Calculated properties

- monoclinic Pd13Ga5 (910) (C2/m): r2SCAN γ_surf 1.42 J/m2
- orthorhombic TbFeAl (011) (Amm2): r2SCAN γ_surf 1.28 J/m2
- HfZrC (Imma): r2SCAN volume 16.9 Å3/atom
- tetragonal MgHf2Ni9 (113) (P4/mmm): r2SCAN workfunction 4.50 eV